Calculated properties

According to HSE06 on r²SCAN geometries, a Ga atom (neighbours O at 1.83, 1.84 and 1.89 Å; H at 1.59 Å; nearest metal Zn at 3.09 Å; 1.59 Å from the defect) at an O vacancy holding one H (charge -1; as H on metal; the missing O was bonded to 2 In, 1 Ga and 1 Zn; nearest metals Zn at 1.8 Å, Ga at 1.9 Å, In at 2.0 Å, In at 2.6 Å and In at 3.8 Å) in low-density non-crystalline InGaZnO₄ (mass density 5.24 g/cm³) (remark: such values missed their lab check; a learned potential made the glass; it may ionize in a larger cell; metals trap two of the electrons, and in HSE06 such forms are almost never as stable as charge +1) has a ⁷¹Ga quadrupole coupling C_Q (eQV_zz/h) of -16.4 MHz and an asymmetry η_Q of the quadrupole coupling tensor of 0.89.